Calculated properties

| formula | space group | case | theory | remark | result |
|---|---|---|---|---|---|
| the reaction SiI2* → SiI* + I* on Co/Si-terminated CoSi(100) | - | - | harmonic transition-state theory on optB88-vdW//rev-vdW-DF2 | the same calculation in rev-vdW-DF2 missed its lab check on barriers | log10 of the forward rate constant in s⁻¹ (200 °C) 11.0; log10 of the forward rate constant in s⁻¹ (300 °C) 11.3; log10 of the forward rate constant in s⁻¹ (400 °C) 11.5; log10 of the backward rate constant in s⁻¹ (300 °C, per site at unit coverages) 11.3; log10 of the reaction probability per collision from the gas (300 °C) 0.0 |
| an isolated pair of neutral Na and Ca atoms | - | lowest electronic state found | scalar-relativistic r²SCAN | - | highest occupied orbital energy (1.5 Å apart) -2.42 eV; highest occupied orbital energy (1.6 Å apart) -2.50 eV; highest occupied orbital energy (1.8 Å apart) -2.63 eV; highest occupied orbital energy (2 Å apart) -2.63 eV; highest occupied orbital energy (2.2 Å apart) -2.55 eV; highest occupied orbital energy (2.4 Å apart) -2.42 eV |
| gaseous Rh(iPr-amd)⁻ | - | quartet, anion of: (N,N'-diisopropylacetamidinato)rhodium | PBE0-D3(BJ)//ωB97X-D3(BJ) | the doublet is spin-contaminated, so the true gap may differ much; a ground state's spin is unsure | electronic energy of the doublet relative to the quartet 0.04 eV |
| the gas-phase ion-pair formation e⁻ + GeHFCl → GeHF⁺ + Cl⁻ + e⁻ | - | - | B2GP-PLYP-D3(BJ)//ωB97X-D3(BJ) | not checked against measurements | thermochemical threshold energy at 0 K 8.73 eV |
| aqueous cleavage of the Ga-O bond of [Ga(OH)3-OSi(OH)3]⁻ (a cluster model of a silicate of Ga) by acid hydrolysis with H3O⁺ | - | 1 M etchant, +3 explicit H2O, hydrolytic cleavage | LC-ωPBE-D3(BJ)/SMD//B3LYP-D4 | this method missed its lab check; the metal has fewer neighbors than in many solids, so may react far more easily than its film; the metal may hold too few waters; ωB97M-V's barriers on metals are below measured ones; forms with a further bridge, which can be much lower, were left out | Gibbs energy barrier at 25 °C (largest rise from the reactants or any minimum reached first) 35.7 kJ/mol; log10 of the Eyring rate per bond in s⁻¹ (25 °C, 1 mol/L of etchant) 6.5 |
| t-phase HfO₂ (space group P42/nmc) | - | polar-phase (111) in-plane lattice, ε∥ = 0%, this phase in its lowest-energy epitaxial orientation | r²SCAN+rVV10 | this method missed its lab check; functionals disagree widely | mean static permittivity (at fixed strain) 82.9; static permittivity normal to the film (at fixed strain, with its fourfold axis at about 55° to the film's normal) 99.1; lowest principal static permittivity (at fixed strain) 16.7; middle principal static permittivity (at fixed strain) 89.8; highest principal static permittivity (at fixed strain) 142.0 |
| gas-phase dissociation WMe4 → WMe3 + CH3 | - | - | PBE0-D3(BJ)//ωB97X-D3(BJ) | not checked against measurements | bond dissociation energy at 0 K 2.93 eV |
| indium nitride | P6₃mc, #186 | Fe solute atom at an In lattice site near the I2 SF on (0001), defect charge of 0 | PBEsol on r²SCAN geometries | not checked against measurements | segregation energy (on the site nearest the fault plane, negative if bound) 0.004 eV; segregation energy (on the lowest site near the fault, negative if bound) -0.015 eV |
| cleavage of the Ga–Sb bond by HF in water for the GaCl₂(H₂O)-SbH₂ cluster model of GaSb | - | extra explicit waters: 3, etchant: 1 M, path: new group binds to the metal first | r²SCAN-D4/SMD//B3LYP-D4 | this method missed its lab check; the change with temperature is unreliable; the metal has fewer neighbors than in many solids, so may react far more easily than its film; the metal may hold too few waters; ωB97M-V's barriers on metals are below measured ones | log10 of the Eyring rate per bond in s⁻¹ (80 °C, 1 mol/L of etchant) 1.5 |
| Zr-substituted perovskite SrTiO₃ (1 Zr on Ti sites per 4 formula units) | - | (110)-oriented film fully strained on SrRuO₃, P1 symmetry, pseudocubic axes a ≤ b | GGA-PBEsol | the same calculation in r2SCAN+rVV10 missed its lab check; for one orientation of the dopants; the cell is polar, so this may be a frozen ferroelectric's response; r2SCAN+rVV10 missed a lab check of how strain shifts anatase's soft mode; omits the quantum motion that keeps real SrTiO3 non-polar | soft-mode frequency along a 131 cm-1; soft-mode frequency along b 46 cm-1; soft-mode frequency along c 94 cm-1; soft-mode share of the ionic permittivity along a 0.11; soft-mode share of the ionic permittivity along b 0.18; soft-mode share of the ionic permittivity along c 0.13 |
| the reaction CHCCHCHCC* → CCCHCHCC* + H* on Mo(110) | - | - | r²SCAN+rVV10//rev-vdW-DF2 | the same calculation in rev-vdW-DF2 missed its lab check | activation barrier from the adsorbed reactant 1.11 eV |
| HF on Si-H-terminated α-cristobalite SiO₂(101) (4.9 Si-H per nm²) | - | molecular adsorption, coverage 0.61 nm⁻² | RPBE-D3//r²SCAN+rVV10 | not checked against measurements | adsorption energy (negative if bound) -0.25 eV |
| beta-silicon nitride | - | V_N–Ge_Si complex, N site with 3 Si ligands, mean bond length 1.73 Å, net spin moment 0 μB when the charge is +1 and 1 μB when it is 0, metastable geometry at charge +1 | DD-r²SCAN | - | mass-weighted displacement ΔQ between the charge states (+1/0) 2.32 amu^½ Å; largest displacement of an atom between the charge states (+1/0) 0.27 Å |
| clean (111) surface of copper | - | (cyclopentadienyl)tris(dimethylamido)hafnium adsorbed on a full inhibitor layer of 3-hexyne (bound by hexyne → C6H9* + ½ H2; 2.7 per nm²), lateral cell area 1.48 nm², under 10 Pa of gas | transition-state theory on r²SCAN+rVV10 | not checked against measurements; the inhibitors move aside, over an unknown barrier; with estimated vibrations | log10 of the equilibrium fractional coverage by the intact molecule, ignoring reactions (250 °C) -7.9 |
| PH₂(a) → PH(a) + H(a) on the Si-terminated (111) face of CoSi₂ | - | - | r²SCAN+rVV10//rev-vdW-DF2 | not checked against measurements | reaction energy (each species adsorbed separately) -0.19 eV |
| amorphous ternary oxide containing indium and gallium in a mole ratio of 2 to 1 | - | O atom (bonded to 3 In and 1 Ga; 2.59 Å from the defect) at interstitial H (charge -1; as H on metal; nearest metals In at 1.9 Å, Ga at 2.4 Å, In at 2.6 Å, Ga at 2.9 Å and In at 3.0 Å) | LAK on r²SCAN geometries | such values missed their lab check; a learned potential made the glass; usually not the lowest form at this charge | quadrupole coupling C_Q of ¹⁷O -3.43 MHz |
| NH₂- and H-passivated Si(100)-(2×1) with one of each on every dimer and the NH₂ groups lined up on a single side of the row | - | reaction BuSH → SBu* + H* (by S-H scission, opening one of the surface's Si-Si bonds; BuSH = butanethiol), in-plane cell area 1.18 nm² | r²SCAN+rVV10 | this method missed its lab check on barriers | activation barrier (from the adsorbed state) 1.57 eV; transition-state energy (relative to the separated reactants) 1.03 eV |
| Ca/Si co-substituted wurtzite AlN with cation-site fractions of 16.7% Ca and 16.7% Si | - | fully relaxed, single Al₃₂Ca₈Si₈N₄₈ SQS, single domain | r²SCAN+rVV10 | not checked against measurements | elastic constant C11 314 GPa; elastic constant C12 130 GPa; elastic constant C13 101 GPa; elastic constant C33 297 GPa; elastic constant C44 93 GPa |
| the aqueous reaction SiF(NHSiH3)3 + NH3 → SiH3(NH2) + SiF(NH2)(NHSiH3)2 | - | undissociated molecules at 1 mol/L in pure water, no explicit solvent | PBE0-D3(BJ)/SMD//B3LYP-D4 | checked against only a few measurements | Gibbs energy of reaction at 25 °C 10.0 kJ/mol |
| 4H-silicon carbide | P6₃mc, #186 | Wᵢ, 4H polytype, charge +3, spin 1/2, about Cs symmetry, nucleus: Si with 4 C at 1.83 to 1.99 Å and 1 W at 2.50 Å, 2.5 Å from the atom with the most spin, mean of 2 alike | HSE | the isotropic part lacks core polarization | isotropic ²⁹Si hyperfine coupling a 13.8 MHz; axial ²⁹Si hyperfine coupling b (A∥ = a + 2b) -1.15 MHz |
| O vacancy in amorphous In–Ga–Zn–O with a cation ratio In:Ga:Zn of 2:1:1 | - | number of atoms: 171, sample index: 5 | r²SCAN + transition-state theory | a learned potential made the glass; not checked against measurements | activation energy of the defect's diffusivity (charge +2, 100 to 400 °C) 1.45 eV; log10 of the diffusivity's Arrhenius prefactor in cm²/s (charge +2, 100 to 400 °C) -2.0 |
| free-standing 2H-MoSe₂ monolayer with Se at the Mo site | - | - | HSE | - | most stable charge with Fermi level in mid gap 0.00 e; highest stable charge 1 e; lowest stable charge -1 e |
| a-InGaZnO (In:Ga:Zn = 3:1:1) | - | O atom (bonded to 3 In at 2.04 to 2.16 Å), pristine structure from quench run 3 | LAK on r²SCAN geometries | such values missed their lab check; a learned potential made the glass | quadrupole coupling C_Q of ¹⁷O 2.72 MHz |
| Br-loss channel forming TeBr⁻ in DEA to gaseous TeBr₂ | - | - | PBE0-D3(BJ)//ωB97X-D3(BJ) | not checked against measurements | thermochemical threshold energy at 0 K -0.18 eV |
| amorphous Al2O3 with 7.2 OH per nm² | - | reaction O-H* + Mo(NtBu)2(NMe2)2 → O-Mo(NtBu)2(NMe2)* + HNMe2 (Mo(NtBu)2(NMe2)2 = bis(tert-butylimido)bis(dimethylamido)molybdenum) at a full inhibitor layer of ethanol (bound by EtOH + OH* → C2H5O* + H2O; 5.4 per nm²), less one molecule per cell,, 1.11 nm² cell | HSE06-D3(BJ)//r²SCAN+rVV10 | not checked against measurements; one patch of a glass that a learned potential made; the slab has a lower form; the top may be a constrained point on the way into the layer | transition-state energy (relative to the separated reactants) 1.33 eV; shift of the transition-state energy by the inhibitor (inhibited less uninhibited surface, each at its best site) 2.54 eV |
| first transition state in the aqueous cleavage of the Si-O bond of Si(OSiH3)2(CH3)-OSiH3 (a cluster model of a low-k organosilicate) by H2PO4⁻ | - | 3 further explicit waters, etchant at 1 mol/L, associative path; at this point: Si-O forms | B3LYP-D4/C-PCM | - | Si-O distance (bond to the leaving group) 1.722 Å; magnitude of the imaginary frequency 84 cm-1; Si-O distance (forming bond) 2.240 Å; angle between the forming bond and the bond to the leaving group 177 degrees |
| the Σ13 (320)[001] symmetric tilt grain boundary in bcc Ta | - | - | r²SCAN | - | shortest Ta-Ta distance 2.61 Å |
| N dangling bond (backed by two Si) near the interface of Si₃N₄ on the polar faces of GaN | - | 2.4 Å into the amorphous Si3N4 from interface 2, the N face, (000-1), of GaN against Si3N4, total charge 0, reaction: N-H + H′2 → N-H′ + HH′ | HSE | one path at one site in one model; an end point may not be fully relaxed; more than one step, with one saddle converged; not checked against measurements | energy of the transition state relative to the neutral passivated site alone and H2 in the gas 1.53 eV |
| dissociative (e,2e) reaction of gas-phase CrF₂ leading to neutral CrF and the F⁺ ion | - | - | PBE0-D3(BJ)//ωB97X-D3(BJ) | not checked against measurements | thermochemical threshold energy at 0 K 22.40 eV |
| a-Ga₂O₃ containing one V_O | - | number of atoms: 180, sample index: 3 | DD-PBE0 + transition-state theory with r²SCAN prefactors | a learned potential made the glass; not checked against measurements | log10 of the defect's diffusivity in cm²/s (charge +2, at 100 °C) -23.8; log10 of the defect's diffusivity in cm²/s (charge +2, at 200 °C) -19.2; log10 of the defect's diffusivity in cm²/s (charge +2, at 300 °C) -16.2; log10 of the defect's diffusivity in cm²/s (charge +2, at 400 °C) -14.0 |
| metal-insulator-metal structure with Mo(110) electrodes and an amorphous Al₂O₃ dielectric | - | O atom (bonded to 3 Al at 1.83 to 1.91 Å and 1 Mo at 2.23 Å; 2.2 Å into the amorphous Al2O3 from the electrode's outer plane) in a stack | PBEsol ΔSCF on r²SCAN geometries | atoms' shifts narrowly missed their lab check; one small model of the interface; the stack has a lower, rebuilt form; the oxide's binding energies are probably too high | core-level O 1s binding energy (from the Fermi level, calibrated to one measured line) 531.51 eV |
| 0.25 ML O(fcc)/Ir(111)-(2×2) | - | surface Ir atom (bonded to 9 Ir, and to N of the adsorbate; 1.1 Å below the adsorbate-free surface's top heavy atom) beside intact adsorbed trisilylamine, 0.98 nm⁻² coverage | r²SCAN ΔSCF on r²SCAN+rVV10 geometries | its lab check passed, but had no case like this; at best metastable, as a reacted form is lower | core-level Ir 4f7/2 binding energy (from the Fermi level, calibrated to one measured line) 60.33 eV; core-level Ir 4f7/2 binding-energy shift (relative to the substrate's own line) -0.47 eV; initial-state part of the Ir 4f7/2 shift (relative to the substrate's own line) -0.51 eV; final-state (screening) part of the Ir 4f7/2 shift (relative to the substrate's own line) 0.04 eV |